R8 Si, biaxial ε_∥ = +1%, (0001) plane
functional: DFT (PBEsol)
lowest optical phonon frequency at Γ (imaginary shown as negative): 124.6 cm-1

trigonal Mo2WZrN4 (P-3m1)
functional: SevenNet-l3i5 (machine-learned potential)
lowest optical phonon frequency at Γ (imaginary shown as negative): 60.95 cm-1

hcp Ir, at a pressure of 20 GPa
functional: GFN1-xTB (tight binding)
lowest optical phonon frequency at Γ (imaginary shown as negative): 82.18 cm-1

rhombohedral ScFeLa2O6 (R-3)
functional: CHGNet 0.3.0 (machine-learned potential)
remark: not the ground state
lowest optical phonon frequency at Γ (imaginary shown as negative): -57.79 cm-1

MoTe2, freestanding sheet, in-plane uniaxial ε = -0.8%, ⊥ shortest lattice translation
functional: r2SCAN meta-GGA
lowest optical phonon frequency at Γ (imaginary shown as negative): 117.4 cm-1

SnCuO2, freestanding sheet, in-plane strain: +0.8%, biaxial
functional: DFT (PBEsol)
lowest optical phonon frequency at Γ (imaginary shown as negative): 151.2 cm-1

trigonal Al2LuYO6 (P-3m1)
functional: r2SCAN meta-GGA
lowest optical phonon frequency at Γ (imaginary shown as negative): 107.7 cm-1

monoclinic Pt3HfTe8 (C2/m)
functional: PBE+D3(BJ)
lowest optical phonon frequency at Γ (imaginary shown as negative): -49.75 cm-1

trigonal CdMg2PAs (P3m1), biaxial ε_∥ = +1.2%, (0001) plane
functional: SevenNet-l3i5 (machine-learned potential)
lowest optical phonon frequency at Γ (imaginary shown as negative): 71.93 cm-1

hexagonal SnZr2O3 (P-6m2)
functional: MACE-MPA-0 (machine-learned potential)
remark: doubtful: it relaxed to a cell whose proportions differ from the given one's by over 8%
lowest optical phonon frequency at Γ (imaginary shown as negative): -56.99 cm-1

tetragonal SnHgLa2O6 (P4/mmm)
functional: MACE-MPA-0 (machine-learned potential)
lowest optical phonon frequency at Γ (imaginary shown as negative): -216.5 cm-1

hexagonal ordered In0.5Ga0.5S (P63mc)
functional: r²SCAN+rVV10
lowest optical phonon frequency at Γ (imaginary shown as negative): 21.73 cm-1

orthorhombic TaTiSiGe (Pmm2)
functional: PET-OMat-S (machine-learned potential)
lowest optical phonon frequency at Γ (imaginary shown as negative): 71.84 cm-1

wurtzite CdSe (P63mc), biaxial ε_∥ = -2.4%, (0001) plane
functional: bond-order (force field)
lowest optical phonon frequency at Γ (imaginary shown as negative): 54.49 cm-1

Co2OS (P-6m2)
functional: PET-OMat-S (machine-learned potential)
lowest optical phonon frequency at Γ (imaginary shown as negative): 101.9 cm-1

tetragonal Zr2CN (P4/mmm), lattice fixed to that of Nb2CN
functional: DFT (PBEsol)
lowest optical phonon frequency at Γ (imaginary shown as negative): 246.8 cm-1

orthorhombic TiHfSi2O8 (Immm)
functional: DFT (PBE)
lowest optical phonon frequency at Γ (imaginary shown as negative): 74.13 cm-1

monoclinic ZnHgPb6S8 (P2/m)
functional: SevenNet-l3i5 (machine-learned potential)
lowest optical phonon frequency at Γ (imaginary shown as negative): 18.40 cm-1

orthorhombic Zr2YLiO6 (Amm2)
functional: DFT (PBE)
lowest optical phonon frequency at Γ (imaginary shown as negative): -183.5 cm-1

tetragonal ZnNi3Ru2 (P4/mmm)
functional: MACE-MPA-0 (machine-learned potential)
lowest optical phonon frequency at Γ (imaginary shown as negative): 52.44 cm-1

rhombohedral ordered Mg0.5Cd0.5Se (R3m), lattice fixed to that of MgZnSe2
functional: DFT-LDA
lowest optical phonon frequency at Γ (imaginary shown as negative): 11.84 cm-1

monoclinic Cd4S2SeTe (Cm)
functional: SevenNet-0 (machine-learned potential)
lowest optical phonon frequency at Γ (imaginary shown as negative): 34.89 cm-1

alpha-Mg3Sb2, biaxial ε_∥ = -2%, (10-10) plane
functional: SevenNet-0+D3(BJ) (machine-learned potential)
lowest optical phonon frequency at Γ (imaginary shown as negative): 77.88 cm-1

rhombohedral CoMgO2 (R-3m)
functional: MACE-MPA-0 (machine-learned potential)
lowest optical phonon frequency at Γ (imaginary shown as negative): 171.2 cm-1

GeSi2 (I-4m2), +1% uniaxial strain along [001]
functional: GFN1-xTB (tight binding)
lowest optical phonon frequency at Γ (imaginary shown as negative): 82.31 cm-1

TaS2, freestanding sheet
functional: WC
lowest optical phonon frequency at Γ (imaginary shown as negative): 224.3 cm-1

orthorhombic Li2GeO3 (Cmc21)
functional: PET-OMat-S+D3(BJ) (machine-learned potential)
lowest optical phonon frequency at Γ (imaginary shown as negative): 147.6 cm-1

monoclinic MoWS2Se2 (Pm)
functional: GFN1-xTB (tight binding)
lowest optical phonon frequency at Γ (imaginary shown as negative): 23.24 cm-1

monoclinic MgCaH4 (P21/m), -2.25% (010) biaxial strain, out-of-plane dimension fixed
functional: DFT (PBE)
lowest optical phonon frequency at Γ (imaginary shown as negative): 112.8 cm-1

monoclinic Y3Na3Se5S (Cm)
functional: DFT (PBEsol)
lowest optical phonon frequency at Γ (imaginary shown as negative): 80.52 cm-1
orientationally averaged electronic relative permittivity ε_r,∞: 6.075
long-wavelength refractive index n_∞ averaged over polarisation directions: 2.465

orthorhombic FeNaAsO4 (Pnma)
functional: SevenNet-0 (machine-learned potential)
remark: not the ground state
lowest optical phonon frequency at Γ (imaginary shown as negative): 42.43 cm-1

orthorhombic Al4NbTi (Amm2)
functional: PET-OMAD-S (machine-learned potential)
lowest optical phonon frequency at Γ (imaginary shown as negative): 166.8 cm-1